Cs2KLa3Te6 (C2/m) by r2SCAN+D3(BJ) (remark: without LO-TO splitting) => highest Γ-point phonon frequency 145 1/cm
In2AuSbTe2 (I-4m2, tetragonal) by HSE06 hybrid DFT => calculated band gap 0.00 eV
LuLaSbTe (R3m, rhombohedral) by optB86b-vdW => E_f -1.30 eV per atom
Ga2BaO4 (P6322, hexagonal) by SevenNet-0 (machine-learned potential) (remark: without LO-TO splitting) => highest Γ-point phonon frequency 825 1/cm
Al2CuAgSe4 (I-42m, tetragonal) by r2SCAN meta-GGA => density 4.884 g/cc, average nearest-neighbor distance ⟨dNN⟩ 2.443 Å, lattice parameter along the a axis 5.592 Å, lattice parameter c 11.77 Å, average nearest-neighbor distance at the 4-coordinate Se site 2.467 Å
SnAlMg6 (Amm2, orthorhombic) by HISS => calculated band gap 0.00 eV
Au7Zn (Fm-3m) by DFT (PBEsol) => incompressibility 166 GPa
Mn2OSe (I-42d, tetragonal) by HSE06 hybrid DFT (remark: not the ground state) => calculated band gap 1.00 eV